First-principles data

Within MACE-MPA-0 (machine-learned potential), the (100) facet of HfZr2N3 (space group P21/m) (11.2 Å film) is found to have a surface energy of 2.34 J/m^2.

The (110) facet of B1 zinc monoxide (7.5 Å film) was studied in PBE (remark: doubtful: it includes the strain energy of another functional's geometry), where its surface energy equals 1.37 J/m^2.

Within PBE, the (0001) facet of alpha-quartz germanium(IV) oxide (space group P3221) (5.8 Å film) is found to have a surface energy of 1.53 J/m^2.

The (0001) facet of MoRu3 (space group P63/mmc) (4.3 Å film) was studied in PET-MAD-S 1.6 (machine-learned potential), where its surface energy equals 2.47 J/m^2.